At the DFT (LDA) level, C_O (next to 2 Zr) in K2NiF4-type Ba2ZrO4 (1 out of 20) (remark: doubtful: differences from other cells or methods may come from unequal k-meshes, smearings or other settings) shows a maximum site-projected spin moment of 0.970 Bohr magnetons.

According to DFT-PBEsol, a neutral Zr interstitial in Al4HfZr2C6 [R-3m] (52-atom cell, from the pure elements) has a formation enthalpy of 1.11 eV.

At the DFT (r2SCAN) level, a neutral In-on-Ba antisite in BaCu2InS4 [I-42m] (32-atom cell) (remark: doubtful: the average over energy may be far from the value at the Fermi level itself, and can even change the other way) shows an average DOS within approximately ±0.4 eV of the Fermi level of 0.338 states/eV per atom.

At the BEEF-vdW level, the (10-10) surface of Fe2Co2PtNi [P-3m1] (7.0 Å film) (remark: doubtful: the cells may differ in a second way, such as a distortion that only some of them made, so their differences needn't come from the stated change) shows a net spin moment of 1.63 μB per atom.